Simulation summary

When Cl2 F2 Tl2 Zn1 (C2/m) is calculated with r2SCAN+rVV10, the distance between the nearest zinc and fluorine atoms is 1.95 Å, the distance between the nearest zinc and chlorine atoms is 2.52 Å and the distance between the nearest thallium and fluorine atoms is 2.60 Å.
We ran r2SCAN+U+rVV10 on Cl6 Mn1 Pd1 Rb1 (Cm) and found that its distance between the nearest palladium and chlorine atoms is 2.30 Å, its distance between the nearest manganese and chlorine atoms is 2.34 Å and its distance between the nearest rubidium and chlorine atoms is 3.45 Å.
We ran r²SCAN on O3 Pb1 Rb2 (Cmc21) and found that its distance between the nearest lead and oxygen atoms is 2.03 Å and its distance between the nearest rubidium and oxygen atoms is 2.80 Å.
We ran r2SCAN+U on Ca2 O4 V1 (P21/c) and found that its distance between the nearest vanadium and oxygen atoms is 1.73 Å and its distance between the nearest calcium and oxygen atoms is 2.28 Å.
When La1 P1 Pt3 (I4mm) is calculated with r²SCAN, the distance between the nearest platinum and phosphorus atoms is 2.30 Å and the distance between the nearest lanthanum and platinum atoms is 3.02 Å.
We ran r²SCAN on Na4 S8 Sm3 Tm1 (R-3m) and found that its distance between the nearest thulium and sulfur atoms is 2.73 Å, its distance between the nearest samarium and sulfur atoms is 2.79 Å and its distance between the nearest sodium and sulfur atoms is 2.91 Å.
We ran r²SCAN on Ac2P3N7 (C2/c) and found that its distance between the nearest phosphorus and nitrogen atoms is 1.57 Å and its distance between the nearest actinium and nitrogen atoms is 2.55 Å.
When Ir3 Mn1 Ru1 (C2/m) is calculated with r²SCAN, the distance between nearest iridium atoms is 2.64 Å, the distance between the nearest manganese and iridium atoms is 2.67 Å, the distance between the nearest ruthenium and iridium atoms is 2.67 Å and the distance between nearest ruthenium atoms is 2.67 Å.
We ran r²SCAN on Fe1 Ir4 Ti5 (P4/mmm) and found that its distance between the nearest titanium and iron atoms is 2.56 Å and its distance between the nearest titanium and iridium atoms is 2.68 Å.
We ran r²SCAN on Ni3RuGa4 (P4/mmm) and found that its distance between the nearest nickel and gallium atoms is 2.49 Å and its distance between the nearest ruthenium and gallium atoms is 2.56 Å.
When I7 Np1 Rb4 (C2/m) is calculated with r2SCAN+U, the distance between the nearest neptunium and iodine atoms is 3.10 Å and the distance between the nearest rubidium and iodine atoms is 3.58 Å.
When Bi2 Cd1 O6 Rh1 (R3) is calculated with r²SCAN, the distance between the nearest rhodium and oxygen atoms is 1.99 Å, the distance between the nearest cadmium and oxygen atoms is 2.19 Å and the distance between the nearest bismuth and oxygen atoms is 2.32 Å.
When Co2 Sn7 Y3 (Cmmm) is calculated with r²SCAN, the distance between the nearest cobalt and tin atoms is 2.43 Å and the distance between the nearest yttrium and tin atoms is 3.19 Å.
When Ag3SbCl8 (C222) is calculated with r2SCAN+rVV10, the distance between the nearest antimony and chlorine atoms is 2.37 Å and the distance between the nearest silver and chlorine atoms is 2.45 Å.
When NaU(SO4)2·H2O (P3221) is calculated with r2SCAN+U, the distance between the nearest hydrogen and oxygen atoms is 0.97 Å, the distance between the nearest sulfur and oxygen atoms is 1.47 Å, the distance between the nearest sodium and oxygen atoms is 2.47 Å and the distance between the nearest uranium and oxygen atoms is 2.51 Å.
When F1 In1 O1 (Pbcm) is calculated with r²SCAN, the distance between the nearest indium and fluorine atoms is 2.10 Å and the distance between the nearest indium and oxygen atoms is 2.16 Å.